DFT results

r2SCAN meta-GGA predicts that the (30-1) monoclinic NiCr2S4 surface (space group C2/m, no. 12) (terminated by 2 S, with NiCr2 beneath) has a sphere-integrated magnetic moment of the topmost chromium atoms of 2.58 μB and a sphere-integrated magnetic moment of the topmost nickel atoms of 1.18 μB.
r2SCAN meta-GGA predicts that the (110) surface of SrMnSbF (space group P4/nmm) (ending in half a plane of MnF over SrSb) has a sphere-integrated magnetic moment of the topmost manganese atoms of 4.27 μB.